DFT results

At the r2SCAN level, rhombohedral RhLa3O6 in R-3, no. 148 shows a field gradient Vzz (La) of -8.23 ×10²¹ V/m², a field gradient's asymmetry (La) of 0.39, a quadrupole coupling size (La) of 41.0 MHz and a highest NQR line (La) of 8.65 MHz.

According to r2SCAN, Fe2Pd3Pt2 in C2/m has a states at the Fermi level of 0.56 per eV per atom.

According to r2SCAN, orthorhombic PuK2F6 in Immm, no. 71 has an energy of formation of -3.60 eV/atom.

According to r2SCAN, tetragonal GaAu2BaGe in I-4m2, no. 119 has a shear modulus of 25.5 GPa, a Young's modulus of 67.8 GPa, a Poisson ratio of 0.33, a density of 9.63 g/cm³, a hydrostatic bulk modulus of 65.8 GPa and a universal anisotropy index of 1.0.

According to r2SCAN, Ca2AgAu in Pmc21 has a states at the Fermi level per eV per atom of its element (Ca 3d) of 0.44, a states at the Fermi level per eV per atom of its element (Ag 4d) of 0.025 and a states at the Fermi level per eV per atom of its element (Au 5d) of 0.035.

According to HSE06, monoclinic FrMnF4·2H2O in C2/c, no. 15 has a calculated least direct gap of 4.13 eV and a calculated band gap with spin-orbit coupling of 4.13 eV.

According to r2SCAN+rVV10, orthorhombic Bi3Gd5 in Pnma, no. 62 has an energy of formation of -0.90 eV/atom.

According to r2SCAN+rVV10, monoclinic C4H12N14O2 in P2_1/c, no. 14 has a mean electron mass of 19.00 m_e.

According to r2SCAN shifted to the HSE06 gap, monoclinic RuGd2LiO6 in P2_1/c, no. 14 has a calculated onset above band gap of 0.14 eV, an onset of direct absorption at 10 per μm of 3.11 eV, a direct absorption at 589 nm of 0.00 per μm and an efficiency of an ideal solar cell 0.5 μm thick by direct absorption of 8.2 %.

At the r2SCAN level, monoclinic AlZn11Hf in C2/m, no. 12 shows an interband ε2 (3 eV) of 27 and an interband ε2 (5 eV) of 5.1.

According to r2SCAN, monoclinic LaSeS in P2_1/c, no. 14 has a distance to the next valence band of 0.00 eV.

At the r2SCAN level, tetragonal Ag8Sb in I4/mmm, no. 139 (remark: metallic, and in good metals electrons carry most of the heat) shows a bulk over shear modulus of 4.21, a longitudinal sound speed of 3.55 km/s, a transverse sound speed of 1.51 km/s, a mean sound speed of 1.70 km/s, a Debye temperature of 193 K and a minimum lattice thermal conductivity of 0.53 W/(m K).

According to r2SCAN+U, cubic Mn4SrF12 in Im-3m, no. 229 has a permittivity at 633 nm (ε1) of -0.29 and a permittivity at 633 nm (ε2) of 0.23.

At the r2SCAN level, orthorhombic GaNi2Sc6 in Immm, no. 71 shows a permittivity at 633 nm (ε1) of -2.7 and a permittivity at 633 nm (ε2) of 18.

At the r2SCAN+U+rVV10 level, hexagonal NiFrI3 in P6_3/mmc, no. 194 shows a mean Bader charge (Fr) of 0.84 e, a mean Bader charge (Ni) of 0.82 e and a mean Bader charge (I) of -0.55 e.

According to r2SCAN, rhombohedral CrMn2GeSe6 in R3, no. 146 has a shear modulus of 30.2 GPa, a Young's modulus of 79.1 GPa, a Poisson ratio of 0.31, a density of 5.54 g/cm³, a hydrostatic bulk modulus of 68.6 GPa and a universal anisotropy index of 0.13.